DFT results

According to optB88-vdW, the (0001) surface of Y4Ru2Ag (R-3m) (7.7 Å film) (remark: doubtful: it includes the strain energy of another functional's geometry) has a surface energy σ of 1.12 J m⁻².

According to GGA-PBEsol, neutral H at an interstitial site in orthorhombic NbW6Mo5 (Immm) (24-atom cell) has a density of electronic states g(E) within roughly 0.4 eV on either side of the Fermi level of 0.498 states/eV per atom.

At the HSE12s level, the (100) surface of ZrNbN (P4/nmm) (9.9 Å film) shows a density of electronic states g(E) within roughly 0.2 eV on either side of the Fermi level of 0.431 states/eV per atom.

At the HSE level, monoclinic YScIn2N4 (P2_1/m) shows a calculated band gap Eg of 2.22 eV.

According to GGA-PBEsol, the (010) face of orthorhombic InGa2P2Sb (Imm2) (10.3 Å film) has a surface energy σ of 0.65 J m⁻².

At the r²SCAN level, a sheet of NiSeS (remark: doubtful) shows a thickness d from the bottommost to the topmost atom of 7.304 angstrom.

According to vdW-DF2, the (110) face of tetragonal Sc3Zr (P4/mmm) (9.0 Å film) has a work function of 3.41 eV.

At the mBEEF level, a neutral La monovacancy (site 5 of 5) in tetragonal MgLa14Bi (P4/mmm) (32-atom cell) shows a density of electronic states g(E) within roughly 0.4 eV on either side of the Fermi level of 1.376 states/eV per atom.

According to HSE, Ag2Al2SSe3 (C2) has a volume of 23.8 Å³/atom.

At the PET-OMat-S+D3(BJ) (machine-learned potential) level, monoclinic In2Al2BAs5 (Cm) shows a shear sound speed (polycrystalline) of 2.670 km s⁻¹ and a ΘD (elastic) of 313.3 K.

At the GGA-PBEsol level, the (001) face of orthorhombic ZrIr (Cmcm) (4.3 Å film) shows a work function of 3.97 eV.

According to SOGGA, monoclinic CaSnZnCdO4 (Pm) has an E_form of -1.60 eV atom⁻¹.